Simulation summary

According to GGA-PBEsol, LiBa₄Nb₃O₁₂ (No. 229) has a lowest zone-center optical phonon frequency (negative if imaginary) of -123.6 cm⁻¹, a mean high-frequency relative permittivity of 5.288, a lowest photon energy hν with α ≥ 10 μm⁻¹ of 2.884 eV, a 589 nm reflectivity of 19.73 %, an index of refraction n for 589 nm light of 2.598 and an imaginary refractive index (589 nm) of 0.000. According to SG4, YHfFe2CGe2 (Cm) (at 5 GPa) has a theoretical electronic band gap of 0.00 eV. At the HSE level, SrCaTi₄O₁₀ (No. 1) (lattice parameters set to SrCaGe₄O₁₀ values) shows a theoretical electronic band gap of 4.55 eV. According to HISS, MoCo4Al5 (P4/mmm) has a mean atomic volume of 11.7 Å^3/atom.